Compound & Space group & System & Method & Calculated bandgap [eV] \\
\hline
Hg$_{2}$CdCo$_{6}$Si$_{3}$ & Cmmm & - & hybrid DFT (HSE06) & 0.00 \\
ScZrTaO6 & P-31c & on the lattice of ScTiTaO6 & DFT (r2SCAN) & 4.05 \\
ReCs$_{3}$O$_{4}$ & I$\bar{4}$2m & - & rSCAN & 2.14 \\
Ga$_{2}$SSe$_{2}$ & C2/m & - & GW (G₀W₀@r²SCAN) & 1.07 \\
VTeS & P2/m & opposite spins on successive (001) layers & rVV10 & 0.00 \\
CBr$_{2}$Se$_{4}$ & Pna2$_{1}$ & -0.75% [010] uniaxial strain & DSH & 2.97 \\
orthorhombic Re$_{2}$U & - & under biaxial strain of +3% in the (001) plane & hybrid DFT (HSE06) & 0.00 \\
SnHgSe & P3m1 & - & hybrid DFT (HSE06) & 0.00 \\
C14H4S12 & P-1 & -3% biaxial strain in the (001) plane & HSE06+D3(BJ) & 1.92 \\
LaTiAl2O6 & P4/mmm & - & PBEsol+DMFT & 0.65 \\
Al$_{4}$CuCo$_{5}$ & P4/mmm & under an applied pressure of 10 GPa & r²SCAN+rVV10 & 0.00 \\
V$_{2}$CdSe$_{4}$ & C2/m & - & PBEsol+DMFT & 0.00 \\